At the PBEsol level, Y4NiCu3 [P4/mmm, no. 123] shows a density of states within about 0.2 eV of the Fermi energy of 0.690 states/eV per atom, a G_VRH of 38.78 GPa, an aggregate Young's modulus Y (VRH) of 100.5 GPa, a C11 of 136.0 GPa, a C12 of 54.88 GPa and a C13 of 55.69 GPa. According to r2SCAN, PdAu2In4 [R-3m, no. 166] has a density of states within about 0.2 eV of the Fermi energy of 0.364 states/eV per atom. At the rVV10 level, 3R-niobium disulfide shows a density of states within about 0.2 eV of the Fermi energy of 0.995 states/eV per atom and an average Fermi velocity of 2.066 10⁵ m/s. According to PBEsol, AuAs [Imma, no. 74] (in the AuP lattice) has a density of states within about 0.2 eV of the Fermi energy of 0.037 states/eV per atom. At the PBEsol level, RuIr2Si2 [P-3m1] shows a density of states within about 0.2 eV of the Fermi energy of 0.546 states/eV per atom, a G_VRH of 108.7 GPa, an aggregate Young's modulus Y (VRH) of 285.5 GPa, a C11 of 418.7 GPa, a C12 of 184.0 GPa and a C13 of 197.6 GPa. According to r2SCAN, VP2 [C2/m] (+0.8% uniaxial strain along [001]) has a density of states within about 0.2 eV of the Fermi energy of 0.140 states/eV per atom, a strain energy of 0.882 meV atom⁻¹ and a uniaxial normal stress (compression negative) of 2.534 GPa. According to PBEsol, TiWSe2Te2 [P3m1, no. 156] (in the NbWSe2Te2 lattice) has a density of states within about 0.2 eV of the Fermi energy of 0.366 states/eV per atom. At the WC level, TiMoSi3C5 [P3m1, no. 156] (+1% isotropic strain within the (0001) plane) shows a density of states within about 0.2 eV of the Fermi energy of 0.304 states/eV per atom.